Simulation summary

bare α-Al2O3(0001), surface Al atom (bonded to 3 O, and to O of the adsorbate; 0.3 Å above the adsorbate-free surface's top heavy atom) beside intact adsorbed acetic acid, coverage 0.73 per nm² by PBEsol ΔSCF on r²SCAN+rVV10 geometries (remark: its calibration, in a metal, may not carry over; at best metastable, as a reacted form is lower) → BE(Al 2p3/2) relative to E_vac of the surface prior to adsorption (single-line experimental calibration) 78.44 eV